Relaxed structures from a DFT study of these cases:
- N on Si's site with added H near the interface of HfO2 on Si(001)
- N on Si's site near the interface of HfO2 on Si(001)

They can include metastable forms and reference structures, such as a clean host or a free molecule. Learned potentials proposed many of the starting structures, and made any amorphous part.

A periodic cell (H4Hf39NO90Si103, charge -2, net moment 1 μB), relaxed in HSE06:
237
Lattice="10.8885 0 0 0 10.8885 0 -0.3885 -0.5417 31.6355" pbc="T T T"
O 6.476 9.586 0.01
O 1.314 9.368 0.181
O 1.155 4.151 0.311
Si 7.624 8.412 0.425
Si 0.144 10.5 0.393
Si 5.356 10.732 0.451
Si 2.383 3.098 0.573
Si 5.809 5.002 0.742
Si 10.847 5.213 0.656
Si 2.372 8.246 0.725
Si 7.414 3.208 0.78
Si 1.199 1.341 1.688
Si 9.307 9.519 1.711
Si 6.499 1.369 1.875
Si 3.943 4.148 1.945
Si 9.271 4.072 1.94
Si 6.658 6.829 1.918
Si 3.9 9.542 1.899
Si 1.102 6.777 1.985
Si 7.982 0.017 3.129
Si 2.512 0.052 3.188
Si 10.688 2.639 3.151
Si 5.243 8.162 3.248
Si 10.591 8.188 3.216
Si 5.176 2.696 3.3
Si 2.549 5.48 3.289
Si 8.011 5.508 3.312
Si 1.142 4.057 4.537
Si 1.114 9.565 4.53
Si 6.62 9.562 4.541
Si 3.822 1.361 4.641
Si 9.31 1.352 4.554
Si 6.58 4.105 4.584
Si 3.863 6.851 4.639
Si 9.332 6.851 4.668
Si 5.237 0.005 5.932
Si 10.651 0.008 5.929
Si 7.951 2.734 5.915
Si 10.705 5.443 5.934
Si 2.467 8.215 5.933
Si 2.467 2.739 5.959
Si 5.216 5.457 5.96
Si 7.933 8.216 5.955
Si 1.102 1.383 7.296
Si 6.579 1.387 7.299
Si 3.835 4.102 7.314
Si 9.305 4.104 7.272
Si 1.14 6.826 7.311
Si 6.569 6.847 7.293
Si 3.846 9.554 7.287
Si 9.292 9.56 7.317
Si 2.48 0.032 8.63
Si 10.64 2.752 8.647
Si 7.947 5.486 8.614
Si 5.187 8.183 8.649
Si 7.93 0.029 8.676
Si 5.2 2.739 8.664
Si 2.491 5.472 8.682
Si 10.642 8.184 8.662
Si 3.817 1.37 10.02
Si 9.289 1.413 10.02
Si 1.102 4.106 10.021
Si 6.566 4.162 9.966
Si 3.852 6.834 10.04
Si 9.278 6.822 10.025
Si 6.533 9.55 10.011
Si 1.121 9.566 9.993
Si 7.908 2.814 11.313
Si 5.16 -0.004 11.383
Si 10.675 0.058 11.36
Si 2.456 2.74 11.373
Si 5.219 5.47 11.392
Si 10.644 5.473 11.393
Si 2.478 8.22 11.352
Si 7.866 8.157 11.364
Si 6.473 1.514 12.612
Si 9.248 9.566 12.616
Si 3.865 4.066 12.708
Si 9.24 4.136 12.74
Si 1.157 6.847 12.712
Si 1.149 1.373 12.792
Si 6.522 6.839 12.824
Si 3.773 9.547 12.793
Si 7.837 0.117 13.828
Si 2.565 5.467 14.042
Si 10.624 8.236 13.961
Si 4.997 2.574 14.124
Si 10.638 2.795 14.062
Si 2.665 0.204 14.202
Si 7.888 5.454 14.169
Si 5.103 8.175 14.204
Si 6.331 9.923 15.232
Si 9.181 1.383 15.264
Si 1.148 9.534 15.337
Si 1.275 4.031 15.372
Si 9.312 6.904 15.397
Si 6.46 4.021 15.452
Si 3.841 6.683 15.677
N 2.287 2.9 16.054
Si 7.899 8.581 16.369
Si 10.32 -0.225 16.488
Si 0.261 5.862 16.617
Si 1.883 7.657 16.588
Si 7.636 2.428 16.698
Si 5.162 0.571 16.826
Si 3.48 2.457 17.068
Si 5.18 5.111 17.148
O 9.096 9.604 17.148
O 6.563 1.328 17.33
O 6.835 7.867 17.337
O 4.319 3.797 17.794
H 8.348 3.045 17.853
O 10.66 0.399 17.99
H 2.051 8.059 18.009
O 4.688 10.375 17.983
O 0 5.395 18.158
O 5.878 5.725 18.527
O 2.811 2.034 18.558
Hf 6.049 7.894 19.154
Hf 9.299 10.178 19.254
Hf 1.096 1.322 19.408
O 7.817 8.889 19.474
O 3.966 7.853 19.555
O 1.714 10.229 19.567
Hf 3.717 9.958 19.716
O -0.205 2.775 19.751
O 8.167 0.82 19.887
Hf 10.222 4.784 19.9
O 8.692 6.092 19.872
O 6.047 2.904 20.109
Hf 4.018 3.091 20.141
O 10.215 8.694 20.232
O 4.348 0.976 20.417
O 2.564 4.494 20.484
Hf 6.917 4.869 20.454
O 8.604 3.706 20.61
O 5.564 9.624 20.581
O 10.564 0.323 20.761
O 6.648 7.014 20.807
Hf 6.363 0.794 20.859
O 4.896 5.02 21.032
O 2.076 1.914 21.096
Hf 3.377 6.536 21.113
Hf 8.54 7.766 21.16
Hf 9.31 1.956 21.352
O 0.42 5.183 21.521
Hf 0.893 9.506 21.471
O 1.559 7.563 21.566
O 2.939 9.997 21.688
O 7.622 9.9 21.94
O 7.425 1.886 22.212
O 4.039 2.902 22.259
Hf 1.752 3.709 22.273
O 4.486 7.603 22.282
O 9.198 6.22 22.438
O 6.968 4.839 22.508
Hf 3.349 0.855 22.61
O -0.15 2.742 22.574
O 5.376 0.393 22.735
O 10.139 8.589 22.727
Hf 5.771 9.016 22.764
O 3.093 5.412 22.92
Hf 0.218 6.659 22.977
Hf 5.068 4.48 23.196
O 7.49 7.9 23.247
O 9.284 0.702 23.427
O 0.971 10.43 23.363
O 2.114 2.102 23.66
Hf 8.681 9.693 23.71
Hf 7.895 5.939 24.016
Hf 0.283 1.383 24.09
Hf 6.866 1.423 24.111
O 0.931 4.964 24.061
O 1.669 7.655 24.334
O 3.363 -0.327 24.444
O 5.994 3.163 24.4
O 5.797 5.928 24.515
O 6.776 10.295 24.51
O 5.051 8.516 24.735
O 10 6.581 24.839
Hf 2.666 5.943 24.931
O 3.707 4.191 25.058
O 8.6 4.357 25.235
Hf 1.72 9.535 25.212
O 0.305 2.789 25.537
O 5.208 1.266 25.616
O 8.962 9.549 25.698
O 0.84 0.36 25.828
O 8.065 1.468 25.792
Hf -0.312 4.734 25.762
O 7.719 6.985 25.846
Hf 4.835 10.213 25.853
Hf 5.746 7.191 26.099
Hf 4.447 2.947 26.35
O 1.471 5.6 26.541
O 3.717 6.778 26.473
Hf 9.493 7.713 26.558
O 0.418 8.651 26.732
O 3.126 9.433 26.769
Hf 7.867 3.233 26.88
O 5.99 4.107 26.913
O 6.272 9.118 27.049
Hf 8.076 -0.196 27.29
O 2.594 2.642 27.339
Hf 0.554 1.771 27.355
O 9.848 3.336 27.367
O 9.968 5.932 27.513
O 9.888 0.437 27.847
O 4.564 0.265 27.933
O 7.18 1.64 28.041
Hf 2.389 6.616 28.096
O 6.168 6.664 28.121
O 8.971 8.843 28.201
O 1.494 0.167 28.568
O 3.736 5.237 28.659
Hf -0.013 9.671 28.686
O 4.797 2.895 28.827
O 7.877 4.27 28.751
Hf 3.178 9.879 28.764
Hf 5.901 4.821 28.899
Hf 10.176 4.581 29.023
O 1.701 8.405 28.989
O 0.61 2.934 29.084
Hf 2.582 3.571 29.153
O 1.277 5.318 29.185
Hf 6.399 8.428 29.162
O 6.998 10.376 29.173
Hf 5.699 1.099 29.269
O 4.431 8.407 29.262
O 7.491 7.378 30.544
O 10.228 10.229 30.499
O 4.472 -0.031 30.651
O 2.777 2.451 30.792
O 5.388 4.867 30.812
H 7.245 2.322 30.939
O 9.802 5.123 30.893
H 2.643 7.016 31.218

A periodic cell (H4Hf39NO90Si103, charge -3), relaxed in HSE06:
237
Lattice="10.8885 0 0 0 10.8885 0 -0.3885 -0.5417 31.6355" pbc="T T T"
O 6.478 9.605 0.148
O 1.323 9.375 0.195
O 1.117 4.134 0.357
Si 0.146 10.501 0.384
Si 7.62 8.428 0.458
Si 5.35 10.75 0.499
Si 2.357 3.091 0.592
Si 5.816 5.048 0.741
Si 10.827 5.221 0.663
Si 2.379 8.254 0.739
Si 7.413 3.238 0.783
Si 1.18 1.339 1.706
Si 9.314 9.532 1.722
Si 6.497 1.404 1.894
Si 3.94 4.169 1.928
Si 3.887 9.556 1.929
Si 9.252 4.094 1.965
Si 1.094 6.786 1.987
Si 6.664 6.843 1.957
Si 7.983 0.037 3.132
Si 2.492 0.058 3.209
Si 10.672 2.649 3.159
Si 10.592 8.2 3.225
Si 5.168 2.731 3.304
Si 2.546 5.49 3.285
Si 8.004 5.521 3.346
Si 5.235 8.174 3.267
Si 1.137 4.066 4.532
Si 6.618 9.579 4.542
Si 3.814 1.382 4.635
Si 9.3 1.363 4.567
Si 6.569 4.121 4.608
Si 3.853 6.859 4.648
Si 1.103 9.57 4.551
Si 9.333 6.868 4.681
Si 5.228 0.021 5.921
Si 10.638 0.017 5.943
Si 7.94 2.741 5.929
Si 10.704 5.449 5.934
Si 2.458 8.219 5.946
Si 2.456 2.748 5.958
Si 5.203 5.471 5.978
Si 7.925 8.23 5.958
Si 1.095 1.392 7.301
Si 6.562 1.391 7.299
Si 3.819 4.107 7.318
Si 9.304 4.113 7.273
Si 1.133 6.823 7.319
Si 6.563 6.865 7.3
Si 3.843 9.571 7.279
Si 9.278 9.566 7.327
Si 2.476 0.039 8.628
Si 7.945 5.495 8.609
Si 5.177 8.205 8.647
Si 7.904 0.032 8.676
Si 5.183 2.741 8.661
Si 10.635 2.759 8.654
Si 2.477 5.465 8.693
Si 10.63 8.181 8.66
Si 6.558 4.164 9.944
Si 3.801 1.38 10.026
Si 9.264 1.417 10.005
Si 1.095 4.098 10.046
Si 3.844 6.843 10.021
Si 9.274 6.82 10.03
Si 1.119 9.56 9.975
Si 6.517 9.56 10.028
Si 10.651 0.046 11.313
Si 7.893 2.823 11.302
Si 2.457 8.199 11.345
Si 5.139 0.018 11.398
Si 2.451 2.732 11.408
Si 5.222 5.486 11.353
Si 10.632 5.468 11.409
Si 7.853 8.153 11.361
Si 6.477 1.524 12.621
Si 9.249 9.56 12.59
Si 3.858 4.134 12.686
Si 9.212 4.133 12.746
Si 1.148 6.834 12.733
Si 1.07 1.355 12.766
Si 6.521 6.817 12.811
Si 3.783 9.503 12.769
Si 7.868 0.123 13.792
Si 10.572 8.193 13.958
Si 2.449 -0.007 14.13
Si 5.146 2.796 14.113
Si 10.603 2.793 14.067
Si 2.579 5.488 14.086
Si 7.889 5.459 14.191
Si 5.108 8.14 14.173
Si 6.456 9.794 15.146
Si 9.151 1.382 15.274
Si 1.348 3.919 15.343
Si 9.361 6.824 15.439
Si 1.046 9.437 15.392
Si 3.548 1.625 15.453
Si 6.482 4.126 15.583
Si 3.879 6.72 15.708
N 2.319 2.669 15.815
Si 7.966 8.528 16.38
Si 10.284 -0.218 16.519
Si 0.329 5.741 16.63
Si 1.887 7.599 16.62
Si 5.215 0.326 16.687
Si 7.573 2.394 16.714
O 9.089 9.599 17.147
O 6.428 1.319 17.247
Si 5.184 5.244 17.296
O 6.777 7.989 17.3
H 8.285 2.906 17.912
O 4.7 10.283 17.925
O 10.617 0.414 17.999
O 4.252 4.189 18.049
H 2.022 8.025 18.034
O -0.019 5.339 18.157
O 2.683 2.073 18.609
O 6.051 5.9 18.561
Hf 6.072 7.997 19.171
Hf 9.29 10.217 19.307
Hf 1.117 1.356 19.392
O 7.864 8.88 19.438
O 3.978 7.926 19.55
O 1.693 10.23 19.551
Hf 3.704 10.035 19.707
O -0.243 2.789 19.791
Hf 3.912 3.181 19.794
O 8.115 0.863 19.865
Hf 10.192 4.794 19.927
O 8.673 6.118 19.872
O 6.008 2.98 20.059
O 10.242 8.697 20.218
O 4.293 1.05 20.35
O 2.531 4.505 20.465
Hf 6.904 4.954 20.452
O 5.598 9.733 20.549
O 8.564 3.732 20.595
O 10.483 0.298 20.813
Hf 6.297 1.017 20.788
O 6.653 7.148 20.886
O 4.902 5.163 21.021
Hf 3.384 6.603 21.094
O 1.939 1.833 21.201
Hf 8.579 7.802 21.187
Hf 9.318 1.987 21.346
O 0.422 5.179 21.523
Hf 0.89 9.528 21.456
O 1.546 7.584 21.554
O 2.931 10.04 21.672
O 7.778 9.767 21.888
O 7.431 1.942 22.198
O 3.967 2.974 22.175
Hf 1.782 3.699 22.242
O 4.455 7.701 22.27
O 9.204 6.198 22.434
Hf 3.362 0.926 22.546
O 6.952 4.839 22.506
O -0.172 2.765 22.613
O 5.4 0.458 22.667
O 10.163 8.556 22.727
Hf 5.857 9.022 22.665
O 3.069 5.49 22.885
Hf 0.227 6.65 22.96
Hf 5.011 4.502 23.101
O 7.522 7.877 23.322
O 0.914 10.417 23.39
O 9.237 0.74 23.494
O 2.152 2.102 23.71
Hf 8.734 9.689 23.713
Hf 7.891 5.923 24.01
Hf 0.299 1.402 24.083
Hf 6.903 1.401 24.085
O 0.934 4.965 24.07
O 5.851 3.097 24.339
O 1.656 7.671 24.33
O 3.363 -0.324 24.429
O 6.806 10.275 24.373
O 5.798 5.885 24.521
O 5.087 8.502 24.702
O 9.996 6.56 24.844
O 3.669 4.228 24.931
Hf 2.648 5.972 24.908
Hf 1.724 9.552 25.183
O 8.58 4.318 25.263
O 5.303 1.181 25.61
O 0.321 2.786 25.559
O 8.932 9.525 25.719
O 0.856 0.363 25.833
O 8.03 1.438 25.839
Hf 10.57 4.721 25.757
Hf 4.834 10.166 25.808
O 7.725 6.926 25.883
Hf 4.455 2.913 26.093
Hf 5.752 7.17 26.062
O 1.476 5.586 26.541
O 3.723 6.763 26.468
Hf 9.488 7.695 26.553
O 0.413 8.656 26.734
O 3.143 9.421 26.758
Hf 7.866 3.197 26.929
O 5.91 3.942 26.963
O 6.293 9.112 27.028
Hf 8.079 -0.209 27.328
O 2.71 2.621 27.317
Hf 0.574 1.748 27.356
O 9.853 3.304 27.399
O 9.994 5.912 27.524
O 9.916 0.413 27.849
O 4.575 0.277 27.956
O 7.234 1.615 28.129
Hf 2.4 6.577 28.086
O 6.155 6.617 28.094
O 8.986 8.808 28.219
O 1.518 0.142 28.57
O 3.759 5.207 28.663
Hf 0.011 9.639 28.665
Hf 3.205 9.861 28.737
O 7.86 4.269 28.751
Hf 5.884 4.78 28.932
Hf 10.237 4.563 29.019
O 1.729 8.371 28.978
O 0.675 2.914 29.061
Hf 2.666 3.515 29.142
Hf 6.43 8.38 29.109
O 4.855 2.89 29.182
O 1.314 5.285 29.206
O 7.015 10.322 29.199
Hf 5.711 1.07 29.308
O 4.477 8.42 29.284
O 10.241 10.218 30.492
O 7.484 7.412 30.576
O 4.485 -0.036 30.698
O 2.719 2.406 30.817
O 5.426 5.03 30.852
O 9.803 5.108 30.887
H 7.324 2.339 30.973
H 2.662 7.025 31.241

A periodic cell (H4Hf39NO90Si103, net moment 1 μB), relaxed in HSE06:
237
Lattice="10.8885 0 0 0 10.8885 0 -0.3885 -0.5417 31.6355" pbc="T T T"
O 6.421 9.545 0.037
O 1.258 9.319 0.202
O 1.104 4.096 0.343
Si 7.586 8.389 0.448
Si 0.124 10.488 0.393
Si 5.305 10.7 0.451
Si 2.358 3.074 0.585
Si 10.819 5.188 0.663
Si 7.374 3.189 0.802
Si 5.783 4.999 0.757
Si 2.328 8.214 0.75
Si 1.169 1.316 1.707
Si 9.271 9.508 1.715
Si 6.444 1.345 1.884
Si 3.849 9.523 1.921
Si 3.908 4.136 1.959
Si 9.229 4.059 1.956
Si 1.06 6.744 2.015
Si 6.624 6.811 1.956
Si 7.931 -0.01 3.139
Si 2.458 0.025 3.22
Si 10.643 2.612 3.161
Si 10.539 8.162 3.231
Si 5.124 2.672 3.319
Si 2.506 5.447 3.317
Si 7.967 5.48 3.345
Si 5.192 8.136 3.269
Si 9.257 1.326 4.564
Si 1.092 4.022 4.557
Si 6.529 4.077 4.613
Si 1.056 9.531 4.558
Si 6.57 9.534 4.559
Si 3.765 1.338 4.668
Si 3.812 6.824 4.664
Si 9.283 6.829 4.697
Si 5.175 -0.035 5.949
Si 7.895 2.696 5.941
Si 10.583 -0.025 5.955
Si 2.405 2.711 6
Si 5.159 5.429 5.996
Si 10.652 5.404 5.955
Si 2.406 8.176 5.962
Si 7.87 8.184 5.988
Si 1.035 1.342 7.328
Si 6.504 1.351 7.309
Si 9.251 4.065 7.295
Si 1.081 6.78 7.336
Si 6.507 6.818 7.338
Si 3.793 9.507 7.313
Si 3.769 4.084 7.355
Si 9.218 9.532 7.352
Si 7.887 5.437 8.643
Si 2.427 -0.015 8.654
Si 7.82 -0.01 8.709
Si 5.133 2.701 8.691
Si 10.57 2.707 8.692
Si 2.423 5.445 8.748
Si 5.111 8.139 8.715
Si 10.577 8.135 8.678
Si 3.751 1.334 10.045
Si 9.167 1.377 10.036
Si 6.498 4.114 9.991
Si 9.214 6.778 10.043
Si 1.076 9.5 9.993
Si 1.045 4.047 10.07
Si 3.779 6.798 10.137
Si 6.43 9.525 10.08
Si 10.564 -0.032 11.291
Si 2.396 2.665 11.442
Si 7.812 2.781 11.39
Si 10.579 5.428 11.424
Si 7.776 8.095 11.381
Si 5.052 -0.006 11.485
Si 5.154 5.374 11.461
Si 2.403 8.216 11.467
Si 9.206 9.478 12.584
Si 0.943 1.307 12.716
Si 6.387 1.482 12.725
Si 3.818 3.955 12.822
Si 9.153 4.127 12.778
Si 1.106 6.754 12.764
Si 6.43 6.793 12.846
Si 3.651 9.607 12.945
Si 7.863 0.062 13.791
Si 10.49 8.086 13.975
Si 10.569 2.767 14.054
Si 2.561 5.415 14.13
Si 7.816 5.442 14.232
Si 5.027 8.136 14.23
Si 2.149 0.082 14.32
Si 5.137 2.691 14.407
Si 6.435 9.767 15.137
Si 9.135 1.357 15.25
Si 1.301 3.876 15.355
Si 0.913 9.323 15.419
Si 9.286 6.76 15.477
N 4.377 1.713 15.687
Si 6.501 4.115 15.677
Si 3.849 6.66 15.749
Si 2.64 1.846 15.992
Si 7.889 8.476 16.42
Si 5.303 0.457 16.534
Si 10.187 10.599 16.513
Si 0.288 5.698 16.632
Si 1.848 7.535 16.643
Si 7.655 2.383 16.774
O 8.992 9.563 17.155
O 6.55 1.253 17.272
O 6.674 7.976 17.323
Si 5.139 5.143 17.399
O 2.173 1.646 17.535
O 4.402 10.514 17.573
O 10.522 0.366 17.969
H 8.399 2.868 17.959
O 4.189 4.053 18.103
H 1.938 7.924 18.071
O -0.011 5.3 18.153
O 6.01 5.827 18.619
Hf 1.086 1.36 19.237
Hf 6.104 7.947 19.238
Hf 9.296 10.184 19.31
O 7.933 8.784 19.435
O 1.733 10.284 19.444
O 4.01 7.963 19.505
Hf 3.771 10.115 19.49
O 10.629 2.777 19.645
O 8.161 0.846 19.868
O 4.395 1.173 19.943
Hf 10.227 4.784 19.945
O 8.715 6.105 19.883
O 6.142 3.04 20.099
Hf 4.094 3.317 20.056
O 5.675 9.831 20.234
O 10.289 8.721 20.259
O 2.632 4.704 20.471
Hf 7.002 4.954 20.531
O 10.614 0.362 20.701
Hf 6.314 0.989 20.713
O 8.647 3.736 20.692
O 2.188 2.164 20.755
O 6.698 7.118 20.944
O 4.965 5.112 21.062
Hf 3.414 6.661 21.097
Hf 8.614 7.818 21.227
Hf 9.346 1.956 21.342
Hf 0.981 9.576 21.395
O 0.464 5.235 21.515
O 3.021 10.156 21.488
O 1.625 7.636 21.559
O 7.768 9.759 21.878
O 7.453 1.882 22.195
O 4.109 2.916 22.21
Hf 1.828 3.787 22.195
O 4.501 7.787 22.253
O 5.387 0.388 22.548
O -0.068 2.772 22.48
O 9.257 6.252 22.456
Hf 3.379 0.841 22.643
O 7.02 4.843 22.565
O 10.249 8.649 22.775
Hf 5.891 9.042 22.787
O 3.156 5.506 22.904
Hf 0.282 6.71 22.985
Hf 5.085 4.515 23.183
O 1.146 -0.338 23.254
O 9.372 0.732 23.381
O 7.585 7.92 23.367
O 2.158 2.182 23.55
Hf 8.765 9.723 23.72
Hf 0.349 1.451 24.036
Hf 6.913 1.464 24.102
O 0.993 5.014 24.053
Hf 7.957 5.95 24.054
O 1.729 7.705 24.325
O 3.457 -0.304 24.399
O 5.959 3.169 24.42
O 6.818 10.343 24.381
O 5.847 5.942 24.529
O 5.151 8.538 24.733
Hf 2.718 5.996 24.933
O 10.061 6.605 24.851
O 3.728 4.231 24.994
Hf 1.774 9.57 25.201
O 8.663 4.357 25.257
O 0.393 2.827 25.511
O 5.268 1.241 25.589
O 8.95 9.553 25.71
O 0.887 0.396 25.758
O 8.095 1.481 25.774
Hf -0.238 4.763 25.766
O 7.788 6.944 25.912
Hf 4.892 10.208 25.871
Hf 5.818 7.193 26.112
Hf 4.522 2.974 26.23
O 3.785 6.813 26.475
O 1.545 5.637 26.555
Hf 9.555 7.724 26.57
O 0.459 8.72 26.691
O 3.162 9.484 26.738
Hf 7.943 3.228 26.911
O 6.032 4.052 26.952
O 6.328 9.124 27.05
Hf 8.141 -0.208 27.337
Hf 0.633 1.789 27.328
O 2.719 2.642 27.316
O 9.934 3.349 27.365
O 10.053 5.95 27.53
O 9.962 0.46 27.824
O 4.64 0.252 27.944
O 7.249 1.613 28.063
Hf 2.501 6.624 28.126
O 6.225 6.645 28.131
O 9.053 8.864 28.213
O 1.56 0.188 28.539
O 3.832 5.209 28.633
Hf 0.05 9.693 28.685
O 7.94 4.253 28.761
Hf 3.226 9.901 28.772
Hf 5.966 4.797 28.941
O 4.889 2.881 29.012
Hf 10.291 4.59 29.025
O 1.739 8.426 28.974
O 0.714 2.938 29.051
Hf 2.695 3.546 29.151
O 1.383 5.316 29.21
O 4.414 8.337 29.194
Hf 6.395 8.399 29.171
O 7.048 10.332 29.211
Hf 5.769 1.08 29.294
O 10.269 10.261 30.496
O 4.446 -0.099 30.625
O 7.469 7.36 30.57
O 2.771 2.436 30.822
O 5.404 4.926 30.848
O 9.832 5.117 30.885
H 7.247 2.297 30.973
H 2.613 6.984 31.253

A periodic cell (H5Hf39NO90Si103, charge -4), relaxed in r2SCAN:
238
Lattice="10.8885 0 0 0 10.8885 0 -0.3885 -0.5417 31.6355" pbc="T T T"
O 1.29 9.34 0.168
O 1.149 4.139 0.29
Si 7.605 8.381 0.418
Si 0.131 10.485 0.406
Si 5.32 10.696 0.45
Si 2.381 3.085 0.569
Si 5.797 4.995 0.743
Si 10.844 5.201 0.674
Si 2.353 8.223 0.728
Si 7.4 3.191 0.762
Si 1.197 1.324 1.686
Si 9.288 9.495 1.706
Si 6.481 1.345 1.854
Si 3.935 4.135 1.945
Si 9.26 4.05 1.939
Si 6.653 6.809 1.929
Si 3.879 9.517 1.91
Si 1.095 6.759 2.005
Si 7.969 -0.001 3.113
Si 10.678 2.615 3.142
Si 2.497 0.036 3.19
Si 5.231 8.137 3.247
Si 10.573 8.168 3.216
Si 5.165 2.674 3.289
Si 2.547 5.461 3.293
Si 8.008 5.489 3.314
Si 9.302 1.327 4.55
Si 1.136 4.031 4.532
Si 1.098 9.545 4.535
Si 6.612 9.543 4.533
Si 3.811 1.344 4.64
Si 6.574 4.081 4.584
Si 3.859 6.828 4.651
Si 9.325 6.831 4.678
Si 5.226 -0.01 5.904
Si 10.634 -0.01 5.922
Si 2.461 2.715 5.948
Si 7.954 2.705 5.899
Si 10.704 5.42 5.913
Si 2.461 8.191 5.92
Si 7.924 8.195 5.94
Si 5.212 5.44 5.953
Si 1.094 1.359 7.288
Si 6.57 1.36 7.276
Si 3.83 4.082 7.304
Si 9.311 4.079 7.256
Si 1.138 6.793 7.296
Si 6.568 6.831 7.289
Si 3.845 9.539 7.264
Si 9.281 9.535 7.31
Si 2.483 0.008 8.597
Si 7.911 0.01 8.643
Si 5.199 2.714 8.627
Si 10.636 2.728 8.627
Si 7.961 5.469 8.579
Si 10.638 8.148 8.626
Si 5.181 8.174 8.617
Si 2.489 5.447 8.661
Si 6.578 4.137 9.921
Si 3.813 1.353 9.989
Si 9.267 1.387 9.986
Si 1.102 4.078 10.013
Si 3.851 6.823 10.004
Si 9.285 6.795 10.009
Si 1.127 9.526 9.953
Si 6.525 9.534 10.001
Si 10.646 0.003 11.272
Si 7.914 2.801 11.285
Si 5.245 5.471 11.311
Si 7.869 8.13 11.33
Si 2.468 8.176 11.328
Si 5.149 0.002 11.356
Si 2.464 2.707 11.358
Si 10.65 5.449 11.378
Si 6.489 1.497 12.595
Si 3.878 4.114 12.634
Si 9.26 9.53 12.583
Si 1.073 1.323 12.709
Si 9.248 4.113 12.736
Si 1.165 6.802 12.721
Si 3.799 9.498 12.747
Si 6.54 6.793 12.787
Si 7.884 0.106 13.774
Si 10.588 8.165 13.948
Si 10.636 2.751 14.05
Si 2.617 5.461 14.05
Si 2.434 -0.023 14.097
Si 5.17 2.795 14.066
Si 5.126 8.122 14.148
Si 7.906 5.435 14.178
Si 6.48 9.767 15.134
Si 9.163 1.361 15.277
Si 1.362 3.935 15.323
Si 3.617 1.579 15.385
Si 9.377 6.796 15.439
Si 1.047 9.423 15.402
Si 6.491 4.106 15.584
Si 3.899 6.702 15.699
N 2.442 2.731 16.002
Si 7.983 8.503 16.386
Si 10.29 -0.23 16.532
Si 0.352 5.729 16.636
Si 1.912 7.583 16.621
Si 5.241 0.286 16.669
Si 7.581 2.375 16.718
H 2.502 2.74 17.038
O 9.097 9.585 17.175
O 6.433 1.292 17.259
Si 5.193 5.229 17.301
O 6.793 7.976 17.322
H 8.281 2.892 17.925
O 4.67 10.266 17.906
O 10.624 0.419 18.016
H 2.045 7.993 18.043
O 4.248 4.182 18.074
O 0.005 5.296 18.163
O 2.6 2.186 18.61
O 6.06 5.883 18.577
Hf 6.071 7.983 19.181
Hf 9.286 10.223 19.32
Hf 1.092 1.36 19.447
O 7.849 8.896 19.465
O 3.98 7.909 19.577
O 1.696 10.239 19.575
Hf 3.709 10.026 19.711
O 10.625 2.786 19.812
Hf 3.926 3.206 19.85
O 8.107 0.871 19.878
Hf 10.198 4.803 19.948
O 8.692 6.137 19.889
O 6.019 2.992 20.071
O 10.237 8.705 20.246
O 4.29 1.067 20.282
O 2.521 4.517 20.508
Hf 6.905 4.958 20.467
O 8.566 3.749 20.635
O 5.586 9.738 20.563
O 10.478 0.306 20.839
Hf 6.283 1.013 20.794
O 6.651 7.133 20.891
O 4.893 5.143 21.032
Hf 3.395 6.605 21.134
O 1.949 1.843 21.226
Hf 8.565 7.82 21.214
Hf 9.3 1.989 21.384
Hf 0.899 9.54 21.486
O 0.412 5.203 21.553
O 1.555 7.596 21.588
O 2.949 10.047 21.69
O 7.746 9.809 21.911
O 7.403 1.959 22.212
O 3.991 2.956 22.213
Hf 1.774 3.721 22.285
O 4.465 7.705 22.305
O 6.948 4.862 22.526
O 9.195 6.228 22.463
Hf 3.334 0.926 22.61
O -0.179 2.791 22.623
O 5.372 0.467 22.677
Hf 5.829 9.071 22.715
O 10.162 8.594 22.763
O 3.09 5.469 22.936
Hf 0.225 6.675 22.997
Hf 5.029 4.489 23.161
O 7.505 7.912 23.336
O 0.941 10.459 23.393
O 9.235 0.764 23.477
O 2.13 2.143 23.739
Hf 8.717 9.719 23.734
Hf 7.878 5.952 24.032
Hf 0.283 1.427 24.109
Hf 6.887 1.444 24.11
O 0.937 4.986 24.092
O 5.929 3.159 24.397
O 1.673 7.687 24.355
O 6.784 10.317 24.417
O 3.349 -0.286 24.458
O 5.769 5.94 24.526
O 5.065 8.555 24.735
O 10.002 6.606 24.868
Hf 2.673 5.979 24.952
O 3.684 4.214 25.057
Hf 1.705 9.565 25.226
O 8.596 4.363 25.26
O 5.25 1.254 25.645
O 0.301 2.821 25.566
O 8.917 9.566 25.735
O 8.046 1.476 25.832
Hf -0.308 4.767 25.787
O 0.82 0.386 25.854
O 7.717 6.963 25.895
Hf 4.803 10.221 25.863
Hf 5.745 7.219 26.087
Hf 4.462 2.959 26.308
O 3.728 6.816 26.492
O 1.479 5.637 26.573
Hf 9.476 7.73 26.586
O 0.4 8.684 26.74
O 3.104 9.464 26.792
Hf 7.874 3.242 26.913
O 5.99 4.105 26.921
O 6.273 9.156 27.061
Hf 8.053 -0.185 27.339
O 2.611 2.653 27.339
Hf 0.549 1.793 27.377
O 9.85 3.352 27.404
O 9.971 5.958 27.546
O 9.875 0.463 27.872
O 4.551 0.286 27.964
O 7.174 1.655 28.093
Hf 2.42 6.658 28.13
O 6.164 6.681 28.12
O 8.962 8.857 28.237
O 1.488 0.195 28.591
O 3.753 5.256 28.664
Hf -0.023 9.688 28.703
O 7.877 4.292 28.775
Hf 3.167 9.91 28.808
O 4.803 2.914 28.876
Hf 5.908 4.842 28.912
Hf 10.206 4.607 29.05
O 1.676 8.434 29.015
O 0.631 2.954 29.104
Hf 2.611 3.582 29.153
O 1.296 5.347 29.211
O 4.373 8.358 29.224
Hf 6.358 8.427 29.184
O 6.974 10.376 29.219
Hf 5.684 1.119 29.309
O 7.472 7.348 30.528
O 10.212 10.243 30.512
O 4.41 -0.085 30.637
O 2.786 2.439 30.786
O 5.378 4.904 30.819
H 7.227 2.313 30.914
O 9.799 5.14 30.912
H 2.626 6.996 31.216
O 6.043 9 31.605
